DFT results

Compound	Symmetry	Case	Theory	Remark	Result
AlRu	Pm-3m	under hydrostatic tension	DFT-PBEsol	not checked against measurements; in r2SCAN an instability sets in before the peak	σ_ideal in hydrostatic tension (true stress, first peak) 35.7 GPa; mean linear engineering strain at peak stress 16 %
Ta	Im-3m	under hydrostatic tension	DFT-PBEsol	not checked against measurements; in r2SCAN an instability sets in before the peak	σ_ideal in hydrostatic tension (true stress, first peak) 38.5 GPa; mean linear engineering strain at peak stress 18 %
Rh	Fm-3m	in hydrostatic tension	RPBE	not checked against measurements; in r2SCAN an instability sets in before the peak	σ_ideal in hydrostatic tension (true stress, first peak) 32.4 GPa; mean linear engineering strain at peak stress 12 %
Ge	Fd-3m	in hydrostatic tension	HSE06 on r2SCAN geometries	not checked against measurements	theoretical strength in hydrostatic tension estimated at the r2SCAN peak-stress strain 10.8 GPa
Al	Fm-3m	under hydrostatic tension	DFT-PBEsol	not checked against measurements	σ_ideal in hydrostatic tension (true stress, first peak) 12.6 GPa; mean linear engineering strain at peak stress 14 %
NTa	P-6m2	WC-type structure, in hydrostatic tension	DFT-PBEsol	not checked against measurements; in r2SCAN an instability sets in before the peak	σ_ideal in hydrostatic tension (true stress, first peak) 59.5 GPa; mean linear engineering strain at peak stress 16 %
GaAs	F-43m	in hydrostatic tension	HSE06 on r2SCAN geometries	not checked against measurements	theoretical strength in hydrostatic tension estimated at the r2SCAN peak-stress strain 11.1 GPa
CSi	P6_3mc	4H phase, isotropic tensile stress	DFT-r2SCAN	not checked against measurements	σ_ideal in hydrostatic tension (true stress, first peak) 40.1 GPa; mean linear engineering strain at peak stress 16 %; ideal-strength-to-triaxial-modulus ratio σ_id/(3B) 0.059
Si2W	I4/mmm	C11b phase, hydrostatic tensile loading	DFT-r2SCAN	not checked against measurements; in r2SCAN an instability sets in before the peak	σ_ideal in hydrostatic tension (true stress, first peak) 35.5 GPa; mean linear engineering strain at peak stress 12 %; ideal-strength-to-triaxial-modulus ratio σ_id/(3B) 0.051